Simulation summary

* NiTe (nickel monotelluride) (P6$_3$/mmc, no. 194), lattice parameters set to TiTe values: AM05 max. atomic spin moment m$_s$ 0.000 μB
* Hf<sub>2</sub>MoO<sub>8</sub>Ti (#6): HSE06 (remark: not the ground state) max. atomic spin moment m$_s$ 1.092 μB